NH2-terminated AlN(0001) with NH3 replacing NH2 on one in four of the top Al atoms, F atom (in ClF, which has no bond to the surface; bonded to Cl) of reacted ClF3 (split into ClF2 (with no bond to the surface) and F (on H)), adsorbed at a surface density of 1.00 × 10¹⁴ per cm² by r²SCAN+rVV10 (remark: the slab has an unscreened polarization field; other products may be lower) → internuclear distance of the fluorine-chlorine bond 1.75 Å, z coordinate relative to the highest non-hydrogen atom of the slab without adsorbate 2.8 Å